{"formula": "RhO2", "sg": "R-3m", "xc": "r²SCAN+D3(BJ)", "atomic volume [Å³ per atom]": 11}
{"formula": "Ta2Nb2GeSi", "sg": "P4mm", "xc": "LAK", "atomic volume [Å³ per atom]": 17}
{"formula": "tetragonal SrBaTe2", "sg": "No. 123", "case": "-2% uniaxial strain along [001]", "xc": "GGA-PBEsol", "atomic volume [Å³ per atom]": 39}
{"formula": "tetragonal Ga3CdBa", "sg": "No. 119", "xc": "r²SCAN+rVV10", "atomic volume [Å³ per atom]": 23}
{"formula": "rhombohedral Sn4Au2Pd", "sg": "No. 166", "case": "+3% uniaxial strain along [0001]", "xc": "PET-MAD-S 1.6 (machine-learned potential)", "atomic volume [Å³ per atom]": 23}
{"formula": "rhombohedral Bi2CuRuO6", "sg": "No. 146", "case": "at 4 GPa", "xc": "GGA-PBEsol", "remark": "not the ground state", "atomic volume [Å³ per atom]": 12}
{"formula": "half-Heusler PtTiGe", "sg": "No. 216", "case": "at 15 GPa", "xc": "OFR2", "atomic volume [Å³ per atom]": 16}
{"formula": "trigonal PdV2BaO8", "sg": "No. 147", "xc": "GGA-PBEsol", "atomic volume [Å³ per atom]": 14}